Computed values

HSE06 ΔSCF on r2SCAN geometries run on amorphous In-Ga-Zn oxide (In:Ga:Zn = 1:3:6), Zn atom (neighbours O at 1.94, 2.00 and 2.03 Å; H at 1.67 Å; nearest metal Zn at 2.75 Å; 1.67 Å from the defect) at an O vacancy holding one H (charge +1; as H on metal; the missing O was bonded to 1 Ga and 3 Zn; nearest metals Zn at 1.8 Å, Zn at 1.9 Å, Zn at 2.3 Å, Ga at 2.8 Å and Zn at 3.3 Å) (remark: not checked against measurements; a learned potential made the glass; without the cell's charged background, about 0.2 eV higher per unit of positive charge) finished: core-level Zn 2p binding-energy shift (relative to its element's mean in the defect-free film) = 0.50 eV
RPBE//r2SCAN+rVV10 run on CoCl2 (10-14), ligand transfer Cl* + HCOOH → HCOO* + HCl, which hands HCOO to a top Co atom (originally bonded to 5 Cl), 1.49 nm² supercell (remark: not checked against measurements) finished: adsorption energy before reaction (negative if bound) = -0.23 eV, reaction energy (from the separated reactants to the separated products) = 0.47 eV, reaction energy (from the separated reactants to the adsorbed products, before desorption) = 0.81 eV, desorption energy of the gaseous product = -0.34 eV, reaction energy (from the separated reactants to the separated products, in the surface's lowest form found) = 0.54 eV
r2SCAN-D4/SMD//B3LYP-D4 run on oxidation of the Ge–Si bond in Ge(OSiH3)(SiH3)2-SiH3 (a cluster model of SiGe beneath its native oxide) by HO2⁻ in aqueous solution, reactants plus 3 explicit H2O, etchant conc. 1 M, multistep oxidative route (remark: this method missed its lab check; no saddle was found, so a constrained structure stands in for it) finished: Gibbs energy of the first transition state relative to the separated reactants (Ge-O forms, 25 °C) = 20.1 kJ/mol
optB88-vdW//rev-vdW-DF2 run on reaction Al(N(CH3)2)2(Cp)* → Al(N(CH3)2)(Cp)* + N(CH3)2* on Al-terminated Al3Ta(110) (remark: the same calculation in rev-vdW-DF2 missed its lab check) finished: activation barrier from the adsorbed reactant = 0.60 eV, energy of the transition state relative to the gas-phase reactant = -2.47 eV
ωB97X-D3(BJ) run on gaseous SnF4(SMe2)⁻, doublet, anion of: (dimethyl sulfide)tetrafluorotin finished: highest Hirshfeld spin population on one F atom = 0.13, Hirshfeld spin population on the dimethyl sulfide ligand = 0.08
rev-vdW-DF2//r2SCAN+rVV10 run on crystalline TiO2 [P42/mnm], etch reaction TiO2(s) + 4 CH3COOH(g) → Ti(CH3COO)4(g) + 2 H2O(g) (remark: only r2SCAN+rVV10 has a lab check's verdict) finished: overall reaction energy per atom removed = 0.37 eV
transition-state theory on optB88-vdW//r2SCAN+rVV10 run on hydroxylated rutile SnO2(110), with 4.7 terminal OH and 4.7 bridging OH per nm², reaction OH* + BuSH → SBu* + H2O (BuSH = butanethiol), 1.29 nm² cell, gas at 10 Pa (remark: r2SCAN+rVV10 missed its lab check on sticking probabilities; sensitive to the slab's thickness) finished: log10 of the net rate per site in s⁻¹, ignoring competing reactions (150 °C) = -7.0, log10 of the net rate per site in s⁻¹, ignoring competing reactions (250 °C) = -6.0, log10 of the net rate per site in s⁻¹, ignoring competing reactions (350 °C) = -5.3, log10 of the net rate per site in s⁻¹, ignoring competing reactions (450 °C) = -4.7
RPBE run on OsSi [#221], O-for-Si substitution (remark: not checked against measurements) finished: formation energy relative to that of O's most stable site (extreme Os-rich limit, where a native defect costs no energy) = 0.00 eV, formation energy relative to that of O's most stable site (extreme Si-rich limit, where a native defect costs no energy) = 3.64 eV, formation energy relative to that of O's most stable site (chemical potentials midway between their two extremes) = 1.76 eV
ωB97M-V//ωB97X-D3(BJ) run on OH⁻ formation from Sb(OH)2 by gas-phase DEA with loss of neutral Sb(OH) (remark: not checked against measurements) finished: thermochemical threshold energy at 0 K = 1.69 eV
detailed balance with unit sticking on r2SCAN+rVV10//rev-vdW-DF2 run on CH3CCH(ads) on Ir(111) (remark: the same calculation in rev-vdW-DF2 missed its lab check on binding energies) finished: log10 of the desorption rate constant in s⁻¹ (200 °C) = -17.7, log10 of the desorption rate constant in s⁻¹ (300 °C) = -11.6, log10 of the desorption rate constant in s⁻¹ (400 °C) = -7.3
DFT-LDA run on polar orthorhombic (Pca21) Hf0.5Zr0.5O2 with Ce on 6.25% of the cation sites, stress-free, one quasi-random Hf15Zr15Ce2O64 cell finished: mean static permittivity (at fixed strain) = 24.0, static permittivity along the long axis a (at fixed strain) = 21.1, static permittivity along b (at fixed strain) = 26.1, static permittivity along the polar axis c (at fixed strain) = 24.9
DD-RSH-CAM run on 2H-MoSe2, Sn-for-Mo substitution finished: lowest stable charge = -2 e